Crystal, System, Method, Remark, Result
the gas-phase protolysis Pt(CH3)F(CO)2 + HF → PtF2(CO)2 + CH4, -, PBE0-D3(BJ) on a saddle from the learned potential OrbMol-v2, not checked against measurements; DFT didn't confirm this saddle, relative electronic energy ΔE of the singlet TS (separated reactants as zero) 173.2 kJ mol⁻¹
insertion reaction Ti(CH3)Cl3 + SiCl2 → Ti(SiCl3)(CH3)Cl2 in the gas phase, -, PBE0-D3(BJ) on a saddle from the learned potential OrbMol-v2, not checked against measurements; DFT didn't confirm this saddle, relative electronic energy ΔE of the singlet TS (separated reactants as zero) -30.1 kJ mol⁻¹
gas-phase oxidative addition of HI to MoBr4 to form MoHBr4I, -, PBE0-D3(BJ) on a saddle from the learned potential OrbMol-v2, not checked against measurements; DFT didn't confirm this saddle, relative electronic energy ΔE of the singlet TS (separated reactants as zero) 91.8 kJ mol⁻¹; triplet transition-state electronic energy versus separated reactants 127.0 kJ mol⁻¹
PtCl2(CO)2 + PH3 → Pt(PH2)Cl(CO)2 + HCl (gas-phase protonolysis), -, PW6B95-D3(BJ) on a saddle from the learned potential OrbMol-v2, not checked against measurements; DFT didn't confirm this saddle, "TS electronic energy relative to the isolated reactants (singlet surface, step 2 of 2) 66.2 kJ mol⁻¹"
gas-phase ligand exchange Ir(EtCp)(CO)2 + AlH3 → IrH(CO)2 + AlH2(EtCp), -, PBE0-D3(BJ) on a saddle from the learned potential OrbMol-v2, not checked against measurements; DFT didn't confirm this saddle, "TS electronic energy relative to the isolated reactants (singlet surface, step 2 of 2) -62.5 kJ mol⁻¹"
gas-phase ligand exchange Ir(acac)(cod) + SiH(CH3)3 → IrH(cod) + Si(CH3)3(OC(CH3)(CHC(CH3)(O))), "acac: acetylacetonate, cod: 1,5-cyclooctadiene", r²SCAN-D4 on a saddle from the learned potential OrbMol-v2, not checked against measurements; DFT didn't confirm this saddle, "TS electronic energy relative to the isolated reactants (singlet surface, step 1 of 2) 2.4 kJ mol⁻¹"
the gas-phase ligand exchange MoH2Cl2 + SiH4 → MoH3Cl + SiH3Cl, -, r²SCAN-D4 on a saddle from the learned potential OrbMol-v2, not checked against measurements; DFT didn't confirm this saddle, triplet transition-state electronic energy versus separated reactants 44.9 kJ mol⁻¹
the gas-phase protolysis Pt(NH2)F5 + NH3 → Pt(NH2)2F4 + HF, -, PBE0-D3(BJ) on a saddle from the learned potential OrbMol-v2, not checked against measurements; DFT didn't confirm this saddle; strong spin-orbit coupling is left out, relative electronic energy ΔE of the singlet TS (separated reactants as zero) -5.0 kJ mol⁻¹